First-principles data

lithium lutetium copper telluride LiLu2CuTe4 in No. 156 / r2SCAN meta-GGA / mean atomic volume 28.8 A^3/atom